Calculated properties

compound  case  theory  remark  d_min(Sc–Al), adsorbate Sc to surface Al [Å]  d_min(C–Al), adsorbate C to surface Al [Å]  longest Sc-C bond length in the adsorbate [Å]  d_max(C-C) within the adsorbate [Å]
Sc(cyclo[CCHCHCHCH]) adsorbed on Al/Sc-terminated Al3Sc(111) precovered with 13.8 Al per nm²  1.16 nm² cell  rev-vdW-DF2  the surface itself rearranges  2.82  1.99  2.45  1.44